Calculated properties

tetragonal BaCaTi<sub>2</sub>O<sub>6</sub> (P4/mmm), (001) biaxial strain, ε = +4.5%
functional: DFT (PBEsol)
cell parameter a: 4.094 Å
cell length c: 7.631 Å
crystal density: 4.792 g/cc
mean nearest-neighbour distance: 2.132 Å
shortest Ca–neighbor distance in the first coordination shell: 2.729 Å
longest Ca bond length in the first coordination shell: 2.895 Å

ZrPtSe4 (P2/c), +0.5% biaxial strain in the (100) plane
functional: PBE+D3(BJ)
cell parameter a: 5.896 Å
b-axis length: 7.173 Å
cell length c: 6.428 Å
crystal density: 7.361 g/cc
mean nearest-neighbour distance: 2.568 Å
shortest Pt–neighbor distance in the first coordination shell: 2.526 Å

trigonal CdMn<sub>3</sub>Se<sub>4</sub> (P3m1), (0001) biaxial strain, ε = +2.4%
functional: DFT (PBE)
cell parameter a: 4.356 Å
cell length c: 13.38 Å
crystal density: 4.481 g/cc
mean nearest-neighbour distance: 2.587 Å
shortest Se–neighbor distance in the first coordination shell: 2.557 Å
longest Se bond length in the first coordination shell: 2.695 Å

rhombohedral ordered In<sub>0.5</sub>Al<sub>0.5</sub>N (R3m), ε_[0001] = -0.8%, uniaxial
functional: DFT (PBE)
cell parameter a: 3.338 Å
cell length c: 32.87 Å
crystal density: 5.334 g/cc
mean nearest-neighbour distance: 1.982 Å
shortest Al–neighbor distance in the first coordination shell: 1.864 Å
longest Al bond length in the first coordination shell: 2.011 Å

monoclinic ordered Ge<sub>0.5</sub>Si<sub>0.5</sub>O<sub>2</sub> (P2<sub>1</sub>/c), (010) biaxial strain, ε = -1.2%
functional: DFT (PBE)
cell parameter a: 5.109 Å
b-axis length: 4.425 Å
cell length c: 5.108 Å
crystal density: 5.200 g/cc
mean nearest-neighbour distance: 1.785 Å
shortest Si–neighbor distance in the first coordination shell: 1.756 Å

tetragonal BaCrSb<sub>2</sub> (I4/mmm), ε_[001] = +0.75%, uniaxial
functional: DFT (PBE)
cell parameter a: 4.398 Å
cell length c: 25.25 Å
crystal density: 5.886 g/cc
mean nearest-neighbour distance: 3.044 Å
shortest Sb–neighbor distance in the first coordination shell: 2.752 Å
longest Sb bond length in the first coordination shell: 3.110 Å

monoclinic Ga<sub>2</sub>ScBN<sub>4</sub> (Cm)
functional: DFT (PBEsol)
cell parameter a: 11.26 Å
b-axis length: 3.089 Å
cell length c: 5.353 Å
crystal density: 4.953 g/cc
mean nearest-neighbour distance: 1.768 Å
lattice parameter β (conventional cell): 115.2 °

orthorhombic ordered AlP<sub>0.75</sub>As<sub>0.25</sub> (Amm2), (001) biaxial strain, ε = -1%
functional: DFT (PBE)
cell parameter a: 3.893 Å
b-axis length: 7.786 Å
cell length c: 11.23 Å
crystal density: 2.691 g/cc
mean nearest-neighbour distance: 2.387 Å
shortest Al–neighbor distance in the first coordination shell: 2.372 Å